First-principles data

When Ga₄N₃As (Pm) is calculated with HSE06, the D(E) averaged from about 0.4 eV below to about 0.4 eV above EF is 0.031 states/eV per atom.

When the (101) facet of Zn₂AgPt₂ (P4/mbm) (10.5 Å film) is calculated with r²SCAN, the work function φ is 4.47 eV.